Mo/Mo(110), single adatom, without surface reaction | r2SCAN+rVV10 (remark: this method missed its lab check) | binding energy against the free atom (positive if bound) 4.85 eV
a single Mo adatom on TiN(111), with a full layer of F in the places of the next N, unreacted with the surface | r2SCAN+rVV10 (remark: this method missed its lab check; rests on an intact structure that is metastable against reacting with the surface; an idealized termination) | binding energy against the free atom (positive if bound) 0.20 eV
single Cu adatom on hydroxylated monoclinic HfO2(-111), with 2.3 terminal OH and 2.3 bridging OH per nm², without surface reaction | HSE06+D3(BJ)//r2SCAN+rVV10 (remark: the same calculation in r2SCAN+rVV10 missed its lab check) | binding energy against the free atom (positive if bound) 1.08 eV
individual Ag atom on the (110) surface of W, without surface reaction | r2SCAN+rVV10 (remark: this method missed its lab check) | binding energy against the free atom (positive if bound) 3.17 eV
single Co atom adsorbed on the H-passivated Si(100)-2×1 surface with one H per dimer atom, including reactive configurations with the surface | DFT (PBEsol) (remark: the same calculation in r2SCAN+rVV10 missed its lab check; it reacts with the surface, and a lower structure may well be missing) | binding energy against the free atom (positive if bound) 4.93 eV
single Pd adatom on monolayer h-BN, without surface reaction | DFT (PBEsol) (remark: the same calculation in r2SCAN+rVV10 missed its lab check) | binding energy against the free atom (positive if bound) 1.36 eV
single Ti adatom on α-cristobalite SiO2(101) with 4.9 single silanols per nm², without surface reaction | DFT (PBEsol) (remark: the same calculation in r2SCAN+rVV10 missed its lab check) | binding energy against the free atom (positive if bound) 1.34 eV
a single Ir adatom on bare C54-TiSi2(001), including any reaction with the surface | r2SCAN+rVV10 (remark: this method missed its lab check; may include a change of the surface itself; it reacts with the surface, and a lower structure may well be missing; the thin slab distorts; the surface is metastable, as it has a lower form) | binding energy against the free atom (positive if bound) 8.73 eV
single adsorbed platinum atom on bare (0001)-oriented theta-TaN terminated by its tantalum plane, without surface reaction | r2SCAN+rVV10 (remark: this method missed its lab check; the program warned about an electronic state; the slab's magnetism may be an artefact) | binding energy against the free atom (positive if bound) 7.51 eV
a single Re adatom on bare α-Al2O3(0001), unreacted with the surface | HSE06+D3(BJ)//r2SCAN+rVV10 (remark: the same calculation in r2SCAN+rVV10 missed its lab check) | binding energy against the free atom (positive if bound) 1.57 eV
individual Rh atom on the (100) surface of Cu, without surface reaction | DFT (PBEsol) (remark: the same calculation in r2SCAN+rVV10 missed its lab check) | binding energy against the free atom (positive if bound) 4.86 eV
a single W adatom on Al(111), unreacted with the surface | DFT (PBEsol) (remark: the same calculation in r2SCAN+rVV10 missed its lab check) | binding energy against the free atom (positive if bound) 4.66 eV